{"formula": "2H-SiC", "sg": "P63mc", "case": "started as wurtzite", "xc": "DFT-PBEsol", "total-energy difference E − E_R3m [meV per atom]": 3.20}